monoclinic HfO2, Lu(Hf)-Si(Hf), charge 0, spin 1/2, about C1 symmetry, nucleus: O with 3 Hf at 2.11 to 2.16 Å and 1 O at 2.12 Å, with the most spin / r2SCAN on HSE06 geometries (remark: a lower, rearranged state exists; in a test radical the isotropic part was over 25% off the all-electron value) / ¹⁷O A_iso -97.1 MHz / anisotropic ¹⁷O hyperfine coupling constant b (A∥ = a + 2b) -77.4 MHz